Computed values

[LDA] Hf2GeO6 (Immm, orthorhombic) (remark: doubtful: it includes the strain energy of another functional's geometry): energy of formation = -3.03 eV per atom